Simulation summary

When an In atom (neighbours O at 2.08, 2.13, 2.14, 2.41 and 2.58 Å; nearest metal Ga at 3.10 Å; 1.93 Å from the defect) with the most spin in its sphere at an O vacancy with one H 3.2 Å away (charge 0; as H on metal; the missing O was bonded to 3 In and 1 Ga; the metals nearest to the vacant site are In at 1.9 Å, Zn at 2.1 Å, In at 2.3 Å, Ga at 3.0 Å and Ga at 3.5 Å) in low-density amorphous InGaZnO4 (5.53 g/cm³) is calculated with LAK on r²SCAN geometries (remark: a learned potential made the glass; this form is never the stable one in HSE06), the net s spin on the atom (in its PAW sphere) is 0.131 electrons, the net p spin on the atom (in its PAW sphere) is 0.069 electrons and the net d spin on the atom (in its PAW sphere) is 0.000 electrons.